DFT results

Within LDA (VWN), SrPbBr2Cl2 in P-4m2 (remark: doubtful: it includes the strain energy of another functional's geometry) is found to have an E_mix (ref. SrPbCl4 and SrPbBr4, both P4/mmm) of 12.51 meV atom⁻¹.